1. Rb3PdF5 (P4/mbm), Cl substituting for F (next to 4 Rb), 1 in 20: DFT (LDA) (remark: doubtful: it includes the strain energy of another functional's geometry) substitutional energy 1.8 eV
2. Hf3Cu6Ga5 (C2/m), neutral Ga vacancy (5-fold site), 28-atom cell, from the pure elements: DFT-r2SCAN E_form 2.2 eV
3. Ni3Ge2 (No. 166), (10-11)-oriented surface, 8.3 Å thick: DFT-r2SCAN DOS near EF (about ±0.2 eV) 0.618 states/eV per atom
4. HfTe (No. 129): rVV10 bulk modulus B 51 GPa
5. Sr2MnWO6 (No. 14), neutral missing strontium atom, 40-atom supercell, referenced to the pure elements: DFT-r2SCAN (remark: not the ground state) E_form 5.6 eV
6. WInO4 (No. 14), (001)-oriented surface, 10.6 Å thick: DFT-PBEsol VBM depth below vacuum 6.2 eV
7. Fe3PtNi4 (No. 139), neutral missing iron atom (next to 2 Fe, 8 Ni and 2 Pt), 32-atom supercell, referenced to the pure elements: DFT-PBEsol E_form 1.6 eV
8. MnAl5 (P21/m), Sn substituting for Al (site 4 of 4), 1 in 30: DFT-r2SCAN lattice parameter along the a axis 3.176 Å, length of lattice vector b 8.350 Å, lattice parameter c 6.968 Å, mean dopant–neighbour distance over the 2 closest atoms 2.608 Å, relative change in mean atomic volume 1.614 %
9. CdHg2Zn2Se5 (No. 44): Stillinger-Weber (force field) bulk modulus B 57 GPa
10. SnSi6C (No. 1), neutral missing carbon atom, 32-atom supercell: DFT-HSE06 calculated largest energy gap near the Fermi level 0.384 eV, calculated energy gap between occupied and unoccupied states 0.384 eV
11. NbV4W5 (P4/mmm), (110) surface, 8.7 Å film: DFT-PBEsol DOS near EF (about ±0.2 eV) 0.880 states/eV per atom
12. LaPd2SbP (No. 129), (100)-oriented surface, 6.7 Å thick: DFT-HSE06 workfunction 4.1 eV
13. Au7Ag5 (No. 12), (010)-oriented surface, 4.3 Å thick: BEEF-vdW DOS near EF (about ±0.2 eV) 0.283 states/eV per atom
14. In2Ga4As3Sb3 (P31m), S substituting for As, 1 in 9: PET-OMat-S (machine-learned potential) substitutional energy -0.2 eV
15. HfTiPd4Al2 (P-6m2), (11-20) surface, 8.4 Å film: DFT-r2SCAN workfunction 4.5 eV
16. GeBiTe3 (No. 11), silicon-for-bismuth substitution, doped with 12.5% silicon: r2SCAN+rVV10 lattice parameter along the a axis 7.155 Å, length of lattice vector b 4.147 Å, lattice parameter c 10.62 Å, mean dopant–neighbour distance over the 6 closest atoms 2.768 Å, relative change in mean atomic volume -0.875 %
17. Mg3PtPd (No. 63), (001)-oriented surface, 9.1 Å thick: DFT-PBEsol surface energy per unit area 1.2 J/m2
18. CaLa2HfO6 (No. 14), (010)-oriented surface, 9.0 Å thick: DFT-PBEsol surface energy per unit area 1.1 J/m2
19. Au5Cu4Al (No. 123), cadmium-for-gold substitution (next to 2 Au and 8 Cu), 1 in every 20 substituted: DFT-PBEsol DOS near EF (about ±0.4 eV) 0.293 states/eV per atom
20. barium nickelate (No. 186): DSH calculated largest energy gap near the Fermi level 4.268 eV, calculated energy gap between occupied and unoccupied states 4.268 eV
21. Y6RuSb2 (No. 189), neutral missing yttrium atom (12-fold site), 27-atom supercell: DFT-PBEsol DOS near EF (about ±0.4 eV) 1.005 states/eV per atom
22. In2TiF6 (C2/m), (010) surface, 7.5 Å film: HSEsol E_vac − E_CBM 3.9 eV
23. Ni2AuSn4 (No. 166), indium-for-gold substitution, 1 in every 4 substituted: r2SCAN+rVV10+SOC DOS near EF (about ±0.4 eV) 0.372 states/eV per atom
24. InAuAs2 (C2/m), (010) surface, 3.7 Å film: HISS calculated minimum vertical band gap 0.804 eV
25. Cd2Zn3S2Se3 (No. 8), neutral missing zinc atom (next to 3 S and 1 Se), 30-atom supercell: DFT-PBEsol (remark: doubtful: the moment doesn't fit the electron count, so bands are partly filled on this k-mesh) calculated largest energy gap near the Fermi level 1.072 eV, calculated energy gap between occupied and unoccupied states 0.000 eV
26. W2Mo8Cr (No. 12), (100)-oriented surface, 15.3 Å thick: DFT-PBEsol workfunction 4.3 eV
27. ordered Zr3In0.5Al0.5 (No. 200), neutral missing aluminum atom, 32-atom supercell: r2SCAN+SOC DOS near EF (about ±0.4 eV) 1.099 states/eV per atom
28. ordered Ta0.875Nb0.125N (No. 187): DFT-HSE06 calculated VBM–CBM gap 0.0 eV
29. Ag2HgO4 (No. 88), neutral oxygen interstitial, 28-atom supercell: PBE0 calculated largest energy gap near the Fermi level 2.525 eV, calculated energy gap between occupied and unoccupied states 2.525 eV
30. CdHg2S3 (No. 44): DFT-HSE06 calculated minimum vertical band gap 0.908 eV
31. MgPdGa (No. 62), (100)-oriented surface, 5.8 Å thick: DFT-HSE06 calculated VBM–CBM gap 0.0 eV
32. In2Ga3N3As2 (No. 8): PET-OMAD-S (machine-learned potential) isotropic shear modulus μ (Hill approximation) 48.46 GPa, aggregate Young's modulus Y (VRH) 125.7 GPa, νH 0.297, Vickers hardness HV from an empirical formula 7.317 GPa, longitudinal sound speed in the polycrystalline material 5.176 km/s, polycrystalline transverse sound velocity 2.783 km/s